DFT results

crystal  space group  case  method  local magnetic moment on Ti [Bohr magnetons]  trace of the relaxation volume tensor [Å^3]  shortest Ti-Si interatomic distance [angstrom]  shortest Ti-W interatomic distance [angstrom]
tungsten disilicide  I4/mmm, tetragonal  Ti interstitial (Tiᵢ)  DFT (r2SCAN)  0.0  24.7  2.32  2.46